First-principles data

Compound  Symmetry  System  Theory  Remark  Result
Ga<sub>2</sub>B<sub>2</sub>N<sub>2</sub>SbAs  Pm, #6  -  vdW-DF-cx  doubtful: it includes the strain energy of another functional's geometry  ΔH<sub>f</sub> -0.2 eV/atom
HfTi<sub>3</sub>N<sub>4</sub>  P4/mmm, #123  point defect C<sub>N</sub> (next to 6 Ti), 25% C  PBE  -  unit cell dimension a 3.085 Å; unit-cell edge length c 8.734 Å; average distance from the impurity site to the 6 nearest atoms 2.135 Å; lattice volume change on a per-atom basis 1.551 %